Calculated properties

| Crystal | Symmetry | System | Functional | Electronic density of states near the Fermi level (within about 0.2 eV) [states/eV per atom] | Spin polarisation in the vicinity of the Fermi level [%] | Maximum atom-resolved spin moment [μ_B] |
|---|---|---|---|---|---|---|
| cubic RuCoGa₂ | Fm3̄m, No. 225 | (110) slab, 4.1 Å thick film | HSE06 | 0.268 | -13.05 | 2.018 |